formula & symmetry & system & method & remark & result \\
\hline
monoclinic CoB$_2$O$_4$ & C2/c & udud magnetic order & DFT-r2SCAN & - & N(E) within ~0.4 eV of E$_F$ 0.397 states/eV per atom; maximum site-projected spin moment 2.587 μ_B; ΔE with respect to the parallel-spin start 447.8 meV per Co atom \\
urea (CH$_4$N$_2$O) & - & under 3 GPa & rVV10 & - & electron effective mass 0.73 m0 \\
tetragonal Lu$_3$O$_4$I & P4/mmm & - & DFT-PBEsol & - & electron effective mass 0.82 m0 \\
tetragonal GaPtTiLi & P4/nmm & - & DFT-PBEsol & - & N(E) within ~0.4 eV of E$_F$ 0.449 states/eV per atom; total energy with respect to the F-43m-ordered phase 283.7 meV per atom \\
CsCl-type CoSi & Pm-3m & ε_[111] = +0.5%, uniaxial & OFR2 & - & cell volume per atom 10.4 A^3/atom \\
orthorhombic MoB & - & (100) biaxial strain, ε$_∥$ = +1%, ε$_⊥$ = 0 & DFT-r2SCAN & - & mean NN distance 2.096 Å; shortest B nearest-neighbour distance 1.862 Å; distance from boron to the furthest atom in its first coordination sphere 1.862 Å \\
CsInSe2 & C2/c & - & DFT-PBEsol & - & directionally averaged hole effective mass (harmonic mean) 1.097 m0 \\
monoclinic In$_2$Al$_6$As$_6$BiSb & Cm & +3% [100]/[010] shear strain & DFT-r2SCAN & - & calculated VBM–CBM gap 0.44 eV \\
hexagonal BiF$_3$ & P6$_3$/mmc & under 5 GPa & DFT-HSE06 & - & volume strain ε$_V$ -3.598 % \\
monoclinic C$_{10}$H$_8$I$_2$N$_2$Pt & C2/c & - & DD-r2SCANH & - & calculated VBM–CBM gap 3.56 eV \\
B11 AuTi & - & biaxially strained by +1.5% in the (110) plane & TM & - & spectral reflectance at 589 nm 58.74 %; real part of the complex refractive index at 589 nm 3.381; extinction coefficient κ (λ = 589 nm) 3.686; real part of the complex refractive index at 193 nm 1.329; extinction coefficient κ (λ = 193 nm) 2.076 \\
orthorhombic Cu$_3$Pt$_2$Ni & Pmmm & - & PBEsol+SOC & - & magnetic moment 0.15 μB per atom \\
tetragonal Ir$_8$Ru & I4/mmm & - & MACE-MPA-0 (machine-learned potential) & - & cell volume per atom 14.3 A^3/atom \\
tetragonal CoAg$_8$ & I4/mmm & - & EAM (force field) & not the ground state & elastic stiffness coefficient c$_{44}$ 55.31 GPa; Poisson's ratio (Hill) 0.353; longitudinal sound velocity v$_l$ (polycrystalline) 3.948 km/s; v$_t$ (polycrystal) 1.883 km/s; θ$_D$ from the mean sound velocity 247.9 K \\
tetragonal GaNi$_9$Sc$_2$ & P4/mmm & - & DFT-HSE06 & doubtful: the cells may be in different spin or electronic states, so their differences needn't come from the stated change & cell volume per atom 12.2 A^3/atom \\
Cu3AsS3Se & Amm2 & - & PET-OMat-S (machine-learned potential) & - & v$_t$ (polycrystal) 2.424 km/s; θ$_D$ from the mean sound velocity 300.8 K \\
tetragonal ordered Sn$_{0.8}$Ge$_{0.2}$Te & I4/mmm & ε_[001] = -1.5%, uniaxial & DFT-PBEsol & - & strain energy E$_s$ 3.190 meV per atom; uniaxial stress σ (positive in tension) -2.267 GPa \\
hexagonal Ga$_3$Ru$_2$Ti$_3$ & P-62m & - & rev-vdW-DF2 & - & N(E) within ~0.2 eV of E$_F$ 0.698 states/eV per atom \\
CO2 & P42/mnm & at 1 GPa & r2SCAN+D3(BJ) & - & lowest ω$_{opt}$(Γ) (< 0 if imaginary) 118.2 cm-1 \\
monoclinic SnZnCu$_2$Se$_2$Te$_2$ & C2 & ε_[001] = +2.25%, uniaxial & DFT-r2SCAN & - & strain energy E$_s$ 1.749 meV per atom; uniaxial stress σ (positive in tension) 1.036 GPa \\
rhombohedral Al$_3$In$_4$N$_2$As$_5$ & R3m & - & DFT-PBEsol & - & cell volume per atom 21.9 A^3/atom \\
tetragonal Al$_2$ZnTa & P4/mmm & - & BEEF-vdW & - & cell volume per atom 15.7 A^3/atom \\
hexagonal AlCu$_2$Ca & P6$_3$/mmc & - & DFT-PBEsol & - & cell volume per atom 18.6 A^3/atom \\
PbRuO3 & P21/m & at 8 GPa & HSE06+D3 & - & distance from lead to the furthest atom in its first coordination sphere 2.406 Å; volume strain ε$_V$ -7.277 % \\
tetragonal AuNi$_2$Hf$_2$ & P4/mbm & biaxially strained by -2% in the (100) plane & DFT-HSE06 & - & N(E) within ~0.2 eV of E$_F$ 0.329 states/eV per atom; strain energy E$_s$ 13.47 meV per atom; average in-plane stress (tensile positive) -6.978 GPa \\
orthorhombic RuW$_5$Ta$_6$ & Immm & - & PET-OMat-S (machine-learned potential) & - & isotropic shear modulus μ (Hill approximation) 84.81 GPa; Young's modulus (Voigt–Reuss–Hill average) 227.9 GPa; Poisson's ratio (Hill) 0.344; longitudinal sound velocity v$_l$ (polycrystalline) 4.543 km/s; v$_t$ (polycrystal) 2.216 km/s; θ$_D$ from the mean sound velocity 289.0 K \\
cubic NbSnSrNaO$_6$ & F-43m & - & DFT-r2SCAN & - & calculated minimum direct band gap 3.929 eV \\
monoclinic CoRh$_5$ & P2/m & spiral order, spins rotating in 120° steps & DFT-PBEsol & - & mean NN distance 2.609 Å \\
monoclinic In$_5$Te$_6$ & C2/m & biaxially strained by -3% in the (010) plane & PET-OMAD-S (machine-learned potential) & - & cell volume per atom 28.9 A^3/atom \\
trigonal AlCsAsH & P3m1 & (0001) biaxial strain, ε$_∥$ = +2.4%, ε$_⊥$ = 0 & DD-r2SCANH & - & calculated VBM–CBM gap 2.80 eV \\
hexagonal AlGaIr$_2$Zr$_2$ & P-6m2 & - & DFT-HSE06 & doubtful: it includes the strain energy of another functional's geometry & formation energy per atom -0.92 eV/atom \\
tetragonal Ti$_4$Cr$_3$ & I4/mmm & - & PET-OMat-S (machine-learned potential) & - & formation energy per atom 0.04 eV/atom \\